Simulation summary

Q: What does HSE06 give for HfZrIr6B [F-43m]?
A: The enthalpy of formation is -1.03 eV/atom.

Q: What does LDA give for MgScNiCu [F-43m] (remark: doubtful: it includes the strain energy of another functional's geometry)?
A: The enthalpy of formation is -0.26 eV/atom.

Q: What does r2SCAN give for Zr3Co2Ga4 [C2/m]?
A: The enthalpy of formation is -0.53 eV/atom.

Task: estimate the r2SCAN result for Co4NiIn5 [P4/mmm] (remark: doubtful).
Answer: enthalpy of formation 0.11 eV/atom

Task: estimate the PET-OMat-S+D3(BJ) (machine-learned potential) result for Cs2HfCl5I [I4mm].
Answer: enthalpy of formation -2.20 eV/atom

Task: estimate the LDA result for Ba2Rh [P4_2/mnm] (remark: doubtful: it includes the strain energy of another functional's geometry).
Answer: enthalpy of formation -0.06 eV/atom

Q: What does HSE06 give for VPd [P4/mmm] (remark: doubtful: it includes the strain energy of another functional's geometry)?
A: The enthalpy of formation is -0.23 eV/atom.

Task: estimate the PET-MAD-S 1.6 (machine-learned potential) result for TaNb2Mo2W [C2/m].
Answer: enthalpy of formation -0.05 eV/atom

Task: estimate the revTPSS result for RbKSrCr2O8 [R3m] (remark: doubtful: it includes the strain energy of another functional's geometry).
Answer: enthalpy of formation -2.06 eV/atom

Task: estimate the r2SCAN+rVV10 result for Sn3O4 [P2_1/c].
Answer: enthalpy of formation -1.68 eV/atom

Task: estimate the HSE06 result for ordered TiTa0.5Nb0.5Al6 [P4/mmm].
Answer: enthalpy of formation -0.45 eV/atom

Q: What does HSE06 give for Y12SiGeTe6Se4 [C2/m]?
A: The enthalpy of formation is -1.69 eV/atom.

Q: What does LDA give for TiIr2RhAl4 [R-3m] (remark: not the ground state; doubtful: it includes the strain energy of another functional's geometry)?
A: The enthalpy of formation is -0.83 eV/atom.

Q: What does HSE06 give for LaCoAs2 [P4/nmm] (remark: doubtful: it includes the strain energy of another functional's geometry)?
A: The enthalpy of formation is -0.86 eV/atom.

Task: estimate the PBEsol result for ordered Al0.5In0.5VO4 [C2/m].
Answer: enthalpy of formation -2.41 eV/atom

Q: What does PBEsol give for ordered CuTe0.25Se0.25S0.5 [P1]?
A: The enthalpy of formation is -0.05 eV/atom.